We ran MACE-MPA-0 (machine-learned potential) on MnBa2SeO6 [P4/mmm] (remark: not the ground state) and found that its volume per atom is 13.7 Å³ per atom. When Sb4N6Se [Pnnm] is calculated with DFT (PBEsol), the volume per atom is 20.6 Å³ per atom. When Ir4WMo3Zr4Hf4 [P-43m] is calculated with r2SCAN meta-GGA, the volume per atom is 17.7 Å³ per atom. When Cd6SSeTe4 [Cm] is calculated with Stillinger-Weber (force field), the volume per atom is 35.2 Å³ per atom. We ran DFT (PBEsol) on AlFe7 [I4/mmm] (+3.6% biaxial strain in the (001) plane) and found that its volume per atom is 11.4 Å³ per atom. When Zr2Hf2Se7Te [Cm] (+1% uniaxial strain along [001]) is calculated with r2SCAN+D3(BJ), the volume per atom is 26.3 Å³ per atom. When Cu4MgCaSr2P4 [C2/m] is calculated with r2SCAN meta-GGA, the volume per atom is 18.7 Å³ per atom. When GaInTi2 [P4/mmm] is calculated with TPSS, the volume per atom is 17.0 Å³ per atom. When NiMnSi [P63/mmc] (at 6 GPa) is calculated with MACE-MPA-0 (machine-learned potential), the volume per atom is 11.0 Å³ per atom. When WAs2 [C2/m] (+1.2% biaxial strain in the (100) plane) is calculated with r2SCAN meta-GGA, the volume per atom is 17.3 Å³ per atom. We ran PBEsol+D3(BJ) on Mg2C [Fm-3m] (-1.5% biaxial strain in the (001) plane) and found that its volume per atom is 12.5 Å³ per atom. We ran r2SCAN meta-GGA on Al2PAs [P-4m2] and found that its volume per atom is 21.6 Å³ per atom. When Al5InAs3P3 [P3m1] is calculated with CHGNet 0.3.0 (machine-learned potential), the volume per atom is 22.9 Å³ per atom. When Pd5Cu [R32] is calculated with EAM (force field), the volume per atom is 14.4 Å³ per atom. When ilmenite CdSnO3 [R-3] (+1% uniaxial strain along [11-20]) is calculated with DFT-LDA, the volume per atom is 12.8 Å³ per atom. When CdHg4Se2Te3 [C2/m] (at 1.5 GPa) is calculated with DFT (PBEsol), the volume per atom is 24.9 Å³ per atom. We ran DFT-LDA on SnGe2 [P6222] and found that its volume per atom is 20.6 Å³ per atom. When Al4Ga2Sb3As3 [P3m1] is calculated with GAM, the volume per atom is 27.6 Å³ per atom. We ran r2SCAN+D3(BJ) on Cu2V2Se3S3 [Pm] (-0.75% uniaxial strain along [001]) and found that its volume per atom is 17.7 Å³ per atom. When BSc3N4 [Imm2] is calculated with revTPSS, the volume per atom is 12.5 Å³ per atom. We ran DFT (PBEsol) on SnIn2Ag5 [I4/mmm] and found that its volume per atom is 19.1 Å³ per atom. We ran rVV10 on Kr [P63/mmc] and found that its volume per atom is 42.0 Å³ per atom. When Fe2YLaCSi2 [Cm] is calculated with HSE06 hybrid DFT, the volume per atom is 16.2 Å³ per atom. We ran DFT (PBEsol) on Li2Ni9Fe [P4/mmm] and found that its volume per atom is 10.5 Å³ per atom.